Calculated properties

At the DFT-r2SCAN level, ZnMoF6 (zinc molybdenum fluoride) in C2/m shows a largest on-site spin moment of 1.257 μB.
According to DFT-r2SCAN, Pd substituting for Ni (next to 4 Al, 4 Ni, 2 Ru and 4 Ti) in Ti2Ru3Ni2Al3 in P4mm (1 in 8) has a DOS near EF (about ±0.4 eV) of 0.360 states/eV per atom.
According to rev-vdW-DF2, Bi substituting for Se (site 3 of 5) in NbMo3S3Se5 in Cm (1 in 10) has a DOS near EF (about ±0.4 eV) of 0.453 states/eV per atom.
According to r²SCAN-L, the Sr-Rh-Au compound Sr4RhAu in P4/mmm has a DOS near EF (about ±0.4 eV) of 0.433 states/eV per atom.
At the DFT-r2SCAN level, a Zr atom occupying a Hf lattice site (Zr_Hf) in Hf2Ni2AlSb (hafnium nickel aluminum antimonide) in Fdd2 (site fraction 1/8) shows an a-axis lattice constant of 8.467 Å, a unit-cell parameter b of 8.475 Å, a cell parameter along the c axis of 11.97 Å, an average nearest-neighbor distance at the 10-coordinate dopant site of 2.844 Å and a ΔV/V (per-atom volumes) of 0.251 %.
According to r²SCAN+SOC, neutral C on the N site (C_N) in TiHf4CN4 in I4/m (30-atom supercell, elemental reference states) (remark: doubtful: it includes the strain energy of another functional's geometry) has an E_form of 1.24 eV.
At the DFT (LDA) level, Ir substituting for Ru in SrRu2O6 in P-31m (1 in 6) (remark: doubtful) shows a total magnetic moment per cell of 0.001 μB and a largest on-site spin moment of 0.000 μB.
At the SevenNet-l3i5+D3(BJ) (machine-learned potential) level, Ti substituting for Hf (next to 4 Se and 2 Te) in Hf3ZrSe5Te3 in P1 (1 in 6) shows a substitutional energy of 0.75 eV.
According to DFT-r2SCAN, neutral Ta on the Cu site (Ta_Cu) in Ta-Cu-Ga compound Ta4CuGa in P4/mcc (24-atom simulation cell) has a DOS near EF (about ±0.4 eV) of 0.629 states/eV per atom.
At the DFT-r2SCAN level, a Zr atom occupying an Y lattice site (Zr_Y) in YSc2In3N6 (yttrium scandium indium nitride) in P4/mmm (site fraction 1/4) shows an a-axis lattice constant of 3.283 Å, a cell parameter along the c axis of 13.89 Å, an average nearest-neighbor distance at the 6-coordinate dopant site of 2.250 Å and a ΔV/V (per-atom volumes) of -1.027 %.
According to DFT-PBEsol, a neutral O interstitial in Ac3O4I in P4/mmm (32-atom cell, from the pure elements) has an E_form of 0.14 eV.
According to HSEsol, a (0001) film of Gd2O3 (about 12 Å thick, with Se for the outermost O) has a net spin moment of 2.80 μ_B/atom.
At the SevenNet-l3i5 (machine-learned potential) level, MgAg2SiSe4 in I-42m shows a B0 of 49 GPa.
According to DFT-r2SCAN, a Hf atom occupying a La lattice site (Hf_La) in double perovskite La2MgGeO6 (site fraction 1/8) has a calculated largest eigenvalue gap in the neighborhood of the Fermi level of 4.941 eV and a calculated energy gap between occupied and unoccupied states of 0.000 eV.
According to DFT-HSE06, the (001) surface of CsAlSe2 in C2/c (16.6 Å film) has a mean nearest-neighbor separation of 2.702 Å, a vertical distance between the film's topmost and bottommost nuclei of 15.64 Å and a separation of the closest pair of atoms of 2.213 Å.
At the DFT-HSE06 level, Sr3Pd2Ge4 in C2/m shows a calculated E_gap of 0.00 eV.
According to PET-MAD-S 1.6 (machine-learned potential), Cd2Ta8C4AsP in Imm2 has a B0 of 159 GPa.
According to r²SCAN+D3(BJ), the (110) surface of Ti2Nb2CN3 in P4/mmm (6.5 Å film) has an E_vac − EF of 2.86 eV.
According to optB88-vdW, NbSn2 in Fddd (remark: doubtful: it includes the strain energy of another functional's geometry) has a heat of formation of -0.13 eV/atom.
At the PET-OMat-S (machine-learned potential) level, Sn5Si (tin silicide) in Cmc21 shows a B0 of 33 GPa.
At the DFT-PBEsol level, a (100)-oriented surface of Pt-In compound PtIn5 in P21/m (film 8.3 angstroms in thickness) shows a DOS near EF (about ±0.4 eV) of 0.476 states/eV per atom.
According to DFT-r2SCAN, a (11-20)-oriented surface of potassium hexafluorophosphate in R-3 (film 11.0 angstroms in thickness) has a surface energy γ of 0.13 J/m2.
At the PET-OMat-S (machine-learned potential) level, SrPb3TiVO8 in Amm2 shows a frequency of the highest optical mode at Γ in the computed cell of 741.3 cm⁻¹.
According to DFT-PBEsol, a (11-20)-oriented surface of PtRbO6I in P312 (film 5.2 angstroms in thickness) has a surface energy γ of 0.75 J/m2.
At the DFT (LDA) level, a neutral Li interstitial defect (Li_i) in FrAsTeO6 in P312 (27-atom supercell, elemental reference states) (remark: doubtful: it includes the strain energy of another functional's geometry) shows an E_form of 0.48 eV.
According to DFT-PBEsol, Cu substituting for Ni in Zr2Ni2Ag in P4/mbm (1 in 12) has a substitutional energy of 0.55 eV.
At the MACE-MPA-0 (machine-learned potential) level, a neutral Ta vacancy defect (Vac_Ta) in Ta2W3C5 (tantalum tungsten carbide) in P-6m2 (40-atom supercell, elemental reference states) shows an E_form of 4.21 eV.
According to SCAN, TaS2H in R3m (remark: doubtful: it includes the strain energy of another functional's geometry) has a heat of formation of -0.96 eV/atom.
According to HSEsol, a neutral Mn self-interstitial (Mn_i) in Na2CdMnCl6 (sodium cadmium manganese chloride) in R3 (30-atom simulation cell) has a calculated largest eigenvalue gap in the neighborhood of the Fermi level of 1.574 eV, a calculated energy gap between occupied and unoccupied states of 1.574 eV, a total magnetic moment per cell of 20 μB and a largest on-site spin moment of 4.567 μB.
At the DFT-r2SCAN level, Hg substituting for Cd (site 2 of 3) in Cd3Zn2S3Te2 in Cm (1 in 9) shows a substitutional energy of 1.08 eV.
According to DFT-HSE06, the Sr-Y-Zn compound SrY3Zn4 in P4/mmm has a DOS near EF (about ±0.4 eV) of 0.603 states/eV per atom.
At the DFT-HSE06 level, a neutral Ar interstitial defect (Ar_i) in TlGaO2 (thallium gallium oxide) in Ima2 (32-atom simulation cell) shows a calculated largest eigenvalue gap in the neighborhood of the Fermi level of 2.666 eV and a calculated energy gap between occupied and unoccupied states of 2.666 eV.